DFT results

* Th2S3 in Pnma: DFT-r2SCAN magnetic moment 0.05 μB per atom
* corundum-type titanium sesquioxide in R-3c, No. 167: B3LYP (remark: in its own antiferromagnetic order) magnetic moment 0.00 μB per atom
* cubic V4AlS8 in F-43m, No. 216: rVV10 magnetic moment 0.07 μB per atom
* orthorhombic Ga2EuSe4 in Fddd, No. 70: r²SCAN+D4 magnetic moment 0.00 μB per atom
* cubic Laves phase cerium dialuminide: optB86b-vdW magnetic moment 0.31 μB per atom
* B20 CoSi in P213: HSE06+D3 magnetic moment 0.50 μB per atom
* orthorhombic cobalt monoboride in Pnma, No. 62: rev-vdW-DF2 magnetic moment 0.00 μB per atom
* C1b SnPtMn: r²SCAN+D3 (remark: D3 may have made this false) magnetic moment 1.31 μB per atom; vs experimental value: saturation moment per atom = 1.17 μB (C1b)
* siderite (ferrous carbonate) in R-3c, No. 167: r²SCAN0 (remark: in its own antiferromagnetic order) magnetic moment 0.00 μB per atom
* δ-titanium dihydride in Fm-3m, No. 225: DFT-PBEsol magnetic moment 0.00 μB per atom
* Pb2(VO)3(SeO3)5 in Pnma: r²SCAN+D3 (remark: in its own antiferromagnetic order) magnetic moment 0.00 μB per atom
* orthorhombic ZnGd2BaO5 in Pnma, No. 62: DFT-HSE06 (remark: in its own antiferromagnetic order) magnetic moment 0.00 μB per atom